First-principles data

Compound  Space group  Functional  Result
PtFeCoNi5  Immm  EAM (force field)  shear modulus (Hill average) 70.08 GPa; Young's modulus (Hill average) 187.4 GPa; highest zone-centre vibration of the computed cell 314.4 cm⁻¹; energy of mixing from PtFeNi6 and PtFeCo6 in the Fm-3m structure 0.724 meV/atom
monoclinic CGeSi10  Cm  GFN1-xTB (tight binding)  shear modulus (Hill average) 25.78 GPa; Young's modulus (Hill average) 70.82 GPa; highest zone-centre vibration of the computed cell 602.7 cm⁻¹; Poisson's ratio (Hill average) 0.374; Vickers hardness (empirical estimate) 3.893 GPa; longitudinal speed of sound in a polycrystal 7.176 km/s
monoclinic Ge2S3Se  C2  PET-OMat-S (machine-learned potential)  shear modulus (Hill average) 12.31 GPa; Young's modulus (Hill average) 30.11 GPa; highest zone-centre vibration of the computed cell 374.3 cm⁻¹; energy of mixing from GeSe2 and GeS2 in the I-42d structure 2.850 meV/atom
orthorhombic GePbSe2  Pmc21  rVV10  shear modulus (Hill average) 14.83 GPa; Young's modulus (Hill average) 38.45 GPa; Poisson's ratio (Hill average) 0.297